First-principles data

[r²SCAN+rVV10] cubic Ti3Zn2O (P4_132, No. 213): atomic volume = 13 Å³ per atom
[DFT-r2SCAN] orthorhombic LaNi5Si2 (Immm, No. 71): atomic volume = 14 Å³ per atom